compound & symmetry & method & remark & result & lab value \\
\hline
antifluorite Sr$_{2}$Si & - & r2SCAN meta-GGA & - & density 3.04 g/cm³; energy above competing phases 6 meV/atom; cohesive energy 3.21 eV/atom & - \\
10H-ZnS & - & HSE06 hybrid DFT & - & theoretical least direct gap 3.39 eV & ZnS (sphalerite, F-43m): band gap = 3.8 eV (p-type) \\
K$_{2}$Si(01-12) & No. 166 & r2SCAN+rVV10 & - & surface energy 0.26 J/m² & - \\
Bi$_{8}$VSi$_{7}$O$_{28}$ & No. 1 & r2SCAN meta-GGA & the magnetic order is undecided & net moment 0.02 μB per atom & - \\